Calculated properties

At the PBEsol level, wurtzite Al0.75Sc0.25N with In on 4.17% of the cation sites (stress-free, one quasi-random Al34Sc12In2N48 cell) (remark: not checked against measurements) shows a lattice constant a of 3.239 Å and a lattice constant c of 5.038 Å. At the r2SCAN+rVV10 level, the polar Pca2₁ phase of ZrO2 with 3.12 cat.% Sc and 3.12 cat.% Nb (unstressed, one Zr30ScNbO64 SQS, uniform polarization inversion, polar → tetragonal → reversed polar) (remark: not checked against measurements) shows a switching barrier of 40.7 meV per formula unit, an energy of the reversed state relative to the start, with the dopants left in place of -0.3 meV per formula unit and a spontaneous polarization (half the charge switched along c) of 53.7 μC/cm². According to r2SCAN+rVV10, the reaction O-Hf(MeCp)2(OMe)* + H2O → O-Hf(MeCp)(OH)(OMe)* + MeCpH (co-reactant's ligand exchange; following O-H* + Hf(MeCp)2Me(OMe) → O-Hf(MeCp)2(OMe)* + CH4; the grafted Hf is bonded to one O of the surface) on α-cristobalite SiO2(101) with 4.9 single silanols per nm² (1.63 nm² cell) (remark: not checked against measurements) has an adsorption energy before reaction (negative if bound) of -0.76 eV, a reaction energy (from the separated reactants to the separated products) of 0.35 eV, a reaction energy (from the separated reactants to the separated products, at the best site found) of -0.07 eV, a reaction energy (from the separated reactants to the adsorbed products, before desorption) of -0.34 eV and a desorption energy of the gaseous product of 0.68 eV. At the scalar-relativistic Hartree-Fock level, an isolated pair of neutral S and As atoms (lowest electronic state found, head-on collision, by centre-of-mass energy) (remark: not checked against measurements) shows a distance of closest approach (at 1 eV) of 1.693 Å, a distance of closest approach (at 3 eV) of 1.615 Å, a distance of closest approach (at 10 eV) of 1.459 Å, a distance of closest approach (at 30 eV) of 1.257 Å, a distance of closest approach (at 100 eV) of 0.978 Å and a distance of closest approach (at 300 eV) of 0.724 Å. At the LAK + Boltzmann transport with a constant mean free path level, tetragonal Rh1 Ti2 in #139 (r²SCAN geometry) (remark: not checked against measurements) shows a transverse orbital magnetoresistance Δρ/ρ (averaged over three axes, with field times mean free path at 100 T nm) of 0.43 %, a transverse orbital magnetoresistance Δρ/ρ (averaged over three axes, with field times mean free path at 1000 T nm) of 19 %, a longitudinal orbital magnetoresistance Δρ/ρ (averaged over three axes, with field times mean free path at 100 T nm) of 0.22 % and a longitudinal orbital magnetoresistance Δρ/ρ (averaged over three axes, with field times mean free path at 1000 T nm) of 11 %. According to r2SCAN with spin–orbit coupling, orthorhombic Au1 Y1 in #63 (r2SCAN-relaxed structure, a < c < b) has a ballistic conductance per area (across the (111) plane) of 0.459 ×10¹⁵ S/m². According to ωB97M-V//ωB97X-D3(BJ), the gas-phase dissociation HfEtCl2⁻ → HfCl2 + C2H5⁻ (remark: not checked against measurements) has a dissociation energy at 0 K of 4.07 eV. At the PBEsol ΔSCF on r2SCAN+rVV10 geometries level, a surface Al atom (bonded to 5 O; 1.4 Å below the adsorbate-free surface's top heavy atom) beside intact adsorbed BBr3 on hydroxylated α-Al2O3(0001), with 15.3 bridging OH per nm² (coverage 0.73 per nm²) (remark: its lab check passed, but had no case like this; a bond of the surface opens) shows a core-level Al 2p3/2 binding-energy shift (relative to the substrate's own line) of 0.45 eV. According to HSE06, Sn-site Ge in free-standing SnO single layer (remark: one charge is never the lowest in HSE06 (negative U); such values missed their lab check) has a transition level above valence band (+1/0) of 0.44 eV, a transition level below conduction band (+1/0) of 3.55 eV and a transition level relative to the vacuum level (+1/0) of -5.66 eV. According to PBE0-D3(BJ)//ωB97X-D3(BJ), the gas-phase ion-pair formation e⁻ + SnMe3(NC4H8) → SnMe3⁻ + NC4H8⁺ (rearranged) + e⁻ (ligand: pyrrolidino) (remark: not checked against measurements) has a thermochemical threshold energy at 0 K of 6.36 eV. According to r2SCAN+rVV10//rev-vdW-DF2, solid Al(CH2tBu)2(acac) (CH2tBu has SMILES CC(C)(C)[CH2-]) (molecular solid, P-1, 2 f.u. per primitive cell, assumed isostructural with the indium analogue) (remark: the same calculation in rev-vdW-DF2 missed its lab check on differences between like compounds) has a static sublimation energy (no vibrations) of 113.3 kJ/mol and a sublimation enthalpy at 298 K (estimated as the static energy minus 2RT) of 108.4 kJ/mol. At the r2SCAN level, Ge on Si's site next to a vacancy of N in β-Si3N4 in P63/m (on the N site with 3 Si neighbours at a mean 1.74 Å, net spin 0 μB at charge +1 and 1 μB at charge 0, in a metastable form at charge 0) (remark: such values missed their lab check) shows an emission width at 0 K (electron capture at charge +1) of 0.51 eV and an emission width at 0 K (hole capture at charge 0) of 0.51 eV.